InGa3N4 in P-43m was studied in a calculation of effective masses (r2SCAN on HSE06's structure, without spin-orbit coupling), where its splitting between the top two valence bands at the VBM equals 0.00 eV.
SrO in P63/mmc was studied in a calculation of effective masses (r2SCAN on HSE06's structure, without spin-orbit coupling), where its splitting between the top two valence bands at the VBM equals 0.00 eV.